GGA-PBEsol run on epsilon-Fe3N, +2% biaxial strain in the (11-20) plane, other dimensions held finished: mean nearest-neighbour (NN) spacing = 1.891 Å, smallest first-neighbour distance of iron = 1.887 Å, longest Fe–X distance (X = first-shell neighbor) = 1.901 Å
PET-OMAD-S (machine-learned potential) run on TiNbC2 (P4/mmm) finished: second-order elastic constant C44 = 125.3 GPa, Voigt-Reuss-Hill Poisson ratio ν_VRH = 0.242, polycrystalline longitudinal elastic wave velocity v_l = 8.479 km/s, isotropic aggregate V_S = 4.944 km/s, Debye temperature from elastic constants = 745.9 K
GGA-PBE run on Ti3CN2 (Immm, orthorhombic) finished: formation energy per atom = -1.49 eV per atom
PBE+U run on EuRhAu2Si2 (Cmmm, orthorhombic) finished: net magnetization = 1.19 μB per atom
GGA-PBE run on Pd3AuBiSn (P3m1) finished: volume per atom = 19.0 Å3/atom
GGA-PBE run on ilmenite-type ZnGeO3 (R-3) finished: volume per atom = 10.3 Å3/atom
DFT-LDA run on Hf2SnSiO8 (Cmm2, orthorhombic) finished: calculated E_gap = 2.61 eV
GGA-PBE run on La3Ti2N3O4 (I-4m2) finished: volume per atom = 13.6 Å3/atom